Within r2SCAN+rVV10, a gain peak (mostly the bend of OH bonded to Si; the lower in wavenumber of 2 such) in the infrared difference spectrum (after less before, reacting groups only, field normal to the surface, 20 cm-1 line width) of the step O-H* + SiMe3(NEt2) → O-SiMe2(NEt2)* + CH4 on alpha-cristobalite SiO2 (101) surface carrying 4.9 × 10¹⁴ single silanols/cm² (computational cell 1.6 nm² in area) (remark: such values missed their lab check in r2SCAN+rVV10; the product may have lower forms) is found to have a harmonic frequency of 1037 cm⁻¹.
The band of the Si-H stretch of SiH bonded to two Ge and Si (one mode per cell) at the reacting site before the step H* + H* → H2(g) (at neighbouring atoms of two dimers in one row (Si-H and Si-H)) on otherwise clean Si0.25Ge0.75(001)-2×1 (computational cell 2.5 nm² in area) was studied in DFT-PBEsol, where its harmonic frequency equals 2096 cm⁻¹.
The band of the antisymmetric C-H stretch of CH3 bonded to C (the higher in wavenumber of 2 such; one mode per cell) at the reacting site after the step ZnEt2 → ZnEt* + Et* on (2×2)-O/Ru(0001), 0.25 ML in hcp hollow sites (computational cell 1.0 nm² in area) was studied in rev-vdW-DF2 (remark: such values missed their lab check in r2SCAN+rVV10; the product may have lower forms), where its harmonic frequency equals 3033 cm⁻¹.
The band of the antisymmetric B-Cl stretch of Cl bonded to B (one mode per cell) at the reacting site after the step BCl3(g) → BCl2* + Cl* (at two bonded surface atoms (bare Si and bare Si)) on (110)-oriented silicon with hydrogen surface termination outside the reaction site (computational cell 1.3 nm² in area) was studied in rev-vdW-DF2 (remark: the product may have lower forms), where its harmonic frequency equals 859 cm⁻¹.
Within DFT-PBEsol, the band of the antisymmetric deformation of CH3 bonded to two Si (mixed with the antisymmetric deformation of CH3 bonded to N; the higher in wavenumber of 2 such; one mode per cell) at the reacting site after the step SiMe3(NMe2) → SiMe3* + NMe2* on clean (0001) surface of the β polymorph of Si3N4 (computational cell 1.5 nm² in area) (remark: such values missed their lab check in r2SCAN+rVV10; the product may have lower forms) is found to have a harmonic frequency of 1391 cm⁻¹.
The band of the antisymmetric Zr-O stretch of OH bonded to In and Zr (mixed with the bend of OH bonded to In and Zr; one mode per cell) at the reacting site after the step O-ZrCl3* + H2O → O-ZrCl2(OH)* + HCl (earlier: ZrCl4 binds at O-H and loses Cl as HCl) on a-InGaZnO4 surface at a coverage of 6.9 OH/nm² (computational cell 1.2 nm² in area) was studied in rev-vdW-DF2 (remark: such values missed their lab check in r2SCAN+rVV10; one small patch, and a learned potential made the glass; other bonds also changed, which the equation doesn't show; the product may have lower forms), where its harmonic frequency equals 424 cm⁻¹.
The band of the skeletal bend at O bonded to C and two Mo (mixed with the Mo-O stretch of O bonded to C and two Mo; one mode per cell) at the reacting site after the step OMe* → H2C=O* + H* (earlier: OMe is adsorbed alone) on Mo(110) with no preadsorbed species (computational cell 1.1 nm² in area) was studied in DFT-PBEsol (remark: such values missed their lab check in r2SCAN+rVV10; the product may have lower forms), where its harmonic frequency equals 351 cm⁻¹.
Within PBEsol at r2SCAN's lattice, a nearest-neighbor C_O–Ca_Zr pair in monoclinic zirconia (charge +4, at a 3-fold site of O, C1 symmetry, local vibrational mode: the 3rd highest of 4, mostly of atoms other than the defect's C) (remark: its lab check passed, but had no case like this) is found to have a harmonic vibrational frequency of 1077 cm⁻¹.
Within RPBE at r2SCAN's lattice, a nearest-neighbor Al_Zn–Li_Zn pair in cubic zinc selenide (charge 0, Cs symmetry, local vibrational mode: the 2nd highest of 6) is found to have an ω_harm (64-site cell, 1 k-point) of 426 cm⁻¹.
Within r2SCAN+rVV10, the band of the antisymmetric Al-O stretch of OH bonded to two Al (one mode per cell) at the reacting site after the step O-H* + O-HfCl3* → (O)2HfCl2* + HCl (earlier: HfCl4 binds at O-H and loses Cl as HCl) on hydroxylated alpha-Al2O3 (0001) carrying 15.3 × 10¹⁴ bridging OH/cm² (computational cell 1.4 nm² in area) (remark: such values missed their lab check in r2SCAN+rVV10; the product may have lower forms; less sure, as it couples to atoms that were held) is found to have a harmonic frequency of 618 cm⁻¹.
The band of the Hf-O stretch of OH bonded to Hf and Ru (one mode per cell) at the reacting site after the step O-H* + Ru(EtCp)(dmpd) → O-Ru(EtCp)* + Hdmpd (dmpd = 2,4-dimethylpentadienyl) on OH-covered monoclinic HfO2(-111) (2.3 terminal OH nm⁻², 2.3 bridging OH nm⁻²) (computational cell 1.3 nm² in area) was studied in DFT-PBEsol (remark: such values missed their lab check in r2SCAN+rVV10; the product may have lower forms), where its harmonic frequency equals 510 cm⁻¹.
Within DFT-r2SCAN, a nearest-neighbor B_In–H_i pair in zinc-blende indium phosphide (space group F-43m) (charge -1, C3v symmetry, local vibrational mode: the 3rd highest of 7 found about its light atoms, 2-fold degenerate) (remark: the defect has a further local mode, which wasn't calculated) is found to have a harmonic vibrational frequency of 530 cm⁻¹, an ω_harm (64-site cell, 1 k-point) of 537 cm⁻¹ and a harmonic wavenumber ν̃ after ¹¹B → ¹⁰B isotope substitution of the defect boron atom of 551 cm⁻¹.
A nearest-neighbor Mg_Zn–Si_Zn pair in wurtzite zinc oxide (charge +2, Cs symmetry, local vibrational mode: the 2nd highest of 9 found about its light atoms) was studied in DFT-r2SCAN (remark: its lab check passed, but had no case like this; further local modes may be missing), where its harmonic vibrational frequency equals 833 cm⁻¹ and its harmonic frequency with the defect's ²⁸Si replaced by ³⁰Si equals 821 cm⁻¹.
The band of the Si-O stretch of OH bonded to Si (mixed with the bend of OH bonded to Si; motion of the slab's own bonds; the higher in wavenumber of 2 such; 2 modes per cell) at the reacting site before the step O-H* + SiMe3(NMe2) → O-SiMe3* + HNMe2 on Si0.5Ge0.5(100) with OH bonded to each dimer's Si and H bonded to its Ge, alternating from side to side along the dimer row (computational cell 1.2 nm² in area) was studied in rev-vdW-DF2 (remark: one random arrangement of the alloy), where its harmonic vibrational frequency (intensity-weighted average) equals 854 cm⁻¹.
Al on Y's site next to N on O's site in cubic Y2O3 (space group Ia-3) (charge +2, C1 symmetry, local vibrational mode: the 3rd highest of 5, shared by the defect's Al and N) was studied in DFT-r2SCAN (remark: its lab check passed, but had no case like this), where its harmonic vibrational frequency equals 688 cm⁻¹ and its localised-mode wavenumber in the harmonic approximation for ¹⁵N rather than ¹⁴N on the defect's N site equals 680 cm⁻¹.
B on Al's site next to Si on Al's site in wurtzite AlN (space group P63mc) (charge 0, C1 symmetry, local vibrational mode: the 2nd highest of 3, mostly of atoms other than the defect's B and Si, in a phonon gap) was studied in RPBE at r2SCAN's lattice (remark: its lab check passed, but had no case like this), where its harmonic vibrational frequency equals 600 cm⁻¹.